{"formula": "β-Si3N4(0001) with 6.0 F and 6.0 NH per nm²", "case": "etch step (*N)2(*NH)SiF + HF(g) + HF(g) → (*N)(*NH)SiF2 + *NH + HF(g) (HF breaking the Si-N back bond (to *N), with a second HF as the proton's relay), 1.50 nm² cell", "xc": "HSE06-D3(BJ)//r2SCAN+rVV10 with a CCSD(T) cluster correction", "remark": "not checked against measurements", "total adsorption energy of the two co-adsorbed reactants (negative for exothermic adsorption) [eV]": -0.54}
{"formula": "a-SiO2, surface OH number density = 4.1 per nm²", "case": "etch step (*O)3SiF + HF(g) + NH3(g) → (*O)2SiF2 + *OH + NH3(g) (HF breaking the Si-O back bond, with NH3 as the proton's relay), bonded neighbors of one Si in the initial state: F (1.59 Å), O (1.60 Å), O (1.63 Å), O (1.63 Å), lateral cell area 1.45 nm²", "xc": "r2SCAN+rVV10", "remark": "not checked against measurements; a proton is already shared or passed in the adsorbed state; one patch of a glass that a learned potential made; one site of one small amorphous model; the reference surface relaxed to a lower form; the surface is metastable, as it has a lower form", "total adsorption energy of both molecules before reaction, negative if bound [eV]": -1.75}